Calculated properties

Within PET-OMAD-S (machine-learned potential), trigonal BiCdCsBr₆ (P312, trigonal) is found to have a lowest zone-center optical phonon frequency (negative if imaginary) of 20.94 cm^-1. trigonal Mg₂NbZr₃C₂ (P3m1, trigonal) was studied in MACE-MPA-0 (machine-learned potential), where its lowest zone-center optical phonon frequency (negative if imaginary) equals 25.66 cm^-1. triclinic C₅H₅BrNO₄Re (P1̄, triclinic) was studied in rVV10, where its lowest zone-center optical phonon frequency (negative if imaginary) equals 19.93 cm^-1. Within DFT-PBEsol, LiZrCoSi (F-43m) is found to have a lowest zone-center optical phonon frequency (negative if imaginary) of 229.0 cm^-1, a mean high-frequency relative permittivity of 19.69, a zero-frequency electronic refractive index (directional average) of 4.437 and a ne − no of 0.000.